Computed values

HfPdSi (Pnma, #62) | DFT (LDA) (remark: doubtful: it includes the strain energy of another functional's geometry) | energy of formation -1.03 eV/atom